Computed values

ReTe2 (Pa-3)
functional: rVV10
density of states within about 0.4 eV of the Fermi energy: 1.093 states/eV per atom

intermetallic BaZn3Al4 (P4/mmm, tetragonal), Sn-for-Al substitution (Sn_Al), 1 of 16 replaced
functional: r2SCAN+rVV10+SOC
density of states within about 0.4 eV of the Fermi energy: 0.304 states/eV per atom

La3GaO (lanthanum gallium oxide) (C2/m, monoclinic)
functional: DFT-PBEsol
density of states within about 0.4 eV of the Fermi energy: 0.912 states/eV per atom

intermetallic Ca2Au4Ga3Sn (P-4m2, tetragonal)
functional: r2SCAN+SOC
density of states within about 0.4 eV of the Fermi energy: 0.376 states/eV per atom

BiSbAs2 (Pm), Si substituting for As (next to 2 Bi and 4 Sb), 1 in 16
functional: DFT (r2SCAN)
density of states within about 0.4 eV of the Fermi energy: 0.155 states/eV per atom

Na2CoS2 (Ibam)
functional: SCAN+rVV10
density of states within about 0.4 eV of the Fermi energy: 0.185 states/eV per atom
spin polarisation near the Fermi level: -40.57 %
max. atomic spin moment ms: 2.349 Bohr magnetons

intermetallic Cu8In3Sn (P3m1, trigonal), neutral vacancy on the Cu sublattice (V_Cu) (site 3 of 4), 36-atom supercell
functional: r2SCAN+D3(BJ)-ATM
density of states within about 0.4 eV of the Fermi energy: 0.258 states/eV per atom

HfZrTi2As2 (hafnium zirconium titanium arsenide) (Cmcm, orthorhombic)
functional: hybrid DFT (HSE06)
density of states within about 0.4 eV of the Fermi energy: 0.418 states/eV per atom
ΔE_mix vs. I4/mmm ZrTiAs and I4/mmm HfTiAs: 0.237 meV per atom

MgY3Pd2CuAl2 (Amm2, orthorhombic), neutral antisite Mg on the Al sublattice (Mg_Al), 36-atom supercell
functional: hybrid DFT (HSE06)
density of states within about 0.4 eV of the Fermi energy: 0.511 states/eV per atom

intermetallic Mn3CuAl4 (P4/mmm, tetragonal), neutral vacancy on the Al sublattice (V_Al) (next to 4 Al, 4 Cu and 4 Mn), 32-atom supercell
functional: DFT-PBEsol
density of states within about 0.4 eV of the Fermi energy: 0.533 states/eV per atom
spin polarisation near the Fermi level: -30.42 %
cell spin magnetic moment: 26.95 Bohr magnetons
max. atomic spin moment ms: 2.340 Bohr magnetons

Hf5Si3 (hafnium silicide) (P6_3/mcm, hexagonal), W-for-Si substitution (W_Si), 1 of 12 replaced
functional: DFT (r2SCAN)
density of states within about 0.4 eV of the Fermi energy: 0.529 states/eV per atom

LaTiGe3 (lanthanum titanium germanide) (P6_3/mmc, hexagonal), neutral B interstitial defect (B_i), 30-atom supercell
functional: LAK
density of states within about 0.4 eV of the Fermi energy: 0.363 states/eV per atom

Sr4Pd8Bi3Sb (Fmm2)
functional: r2SCAN+SOC
density of states within about 0.4 eV of the Fermi energy: 0.446 states/eV per atom

Mo3VS4Te4 (Imm2, orthorhombic)
functional: mTASK
density of states within about 0.4 eV of the Fermi energy: 0.347 states/eV per atom

Ru2PtCuAl2 (Cmmm)
functional: hybrid DFT (HSE06)
density of states within about 0.4 eV of the Fermi energy: 0.506 states/eV per atom

PdTe4 (palladium telluride) (P-1, triclinic)
functional: OFR2
density of states within about 0.4 eV of the Fermi energy: 0.549 states/eV per atom

intermetallic MgZr6Al (P4/mmm, tetragonal)
functional: OFR2
density of states within about 0.4 eV of the Fermi energy: 0.957 states/eV per atom

intermetallic ScNiPt4 (Cmmm, orthorhombic)
functional: vdW-DF-cx
density of states within about 0.4 eV of the Fermi energy: 0.832 states/eV per atom

ordered TiIn0.5Al0.5 (P4/mmm, tetragonal), Mo-for-Ti substitution (Mo_Ti), 1 of 16 replaced
functional: DFT-PBEsol
density of states within about 0.4 eV of the Fermi energy: 0.798 states/eV per atom

Ta4TiC5 (tantalum titanium carbide) (R-3m, rhombohedral), B-for-C substitution (B_C) (site 2 of 3), 1 of 20 replaced
functional: DFT (r2SCAN)
density of states within about 0.4 eV of the Fermi energy: 0.295 states/eV per atom

PtNi6Ge (platinum nickel germanide) (P-6m2, hexagonal), neutral antisite Pt on the Ni sublattice (Pt_Ni) (site 2 of 2), 24-atom supercell
functional: DFT-PBEsol
density of states within about 0.4 eV of the Fermi energy: 1.403 states/eV per atom
spin polarisation near the Fermi level: -19.87 %
max. atomic spin moment ms: 0.302 Bohr magnetons

intermetallic TiCu2Al (Fm-3m, cubic), Pt-for-Al substitution (Pt_Al), 1 of 8 replaced
functional: HISS
density of states within about 0.4 eV of the Fermi energy: 0.276 states/eV per atom

HfTiV8Si6 (C2), neutral Si vacancy (10-fold site), 32-atom cell
functional: DFT-PBEsol
density of states within about 0.4 eV of the Fermi energy: 0.860 states/eV per atom

intermetallic Y2Rh3Cu (R-3m, rhombohedral)
functional: DFT (LDA)
density of states within about 0.4 eV of the Fermi energy: 0.748 states/eV per atom